Compound & Case & Theory & Remark & Reaction energy per molecule relative to the uncoated surface and gas-phase molecules (negative = favorable) [eV] \\
\hline
bare tetragonal SrTiO3(001), SrO-ended & ordered monolayer of the thiol C6H6S (R-SH → RS* + H*, R = phenyl, H* on a surface anion), 3.3 molecules per nm², 1 per cell & optB88-vdW on rev-vdW-DF2 geometries & not checked against measurements & -1.89 \\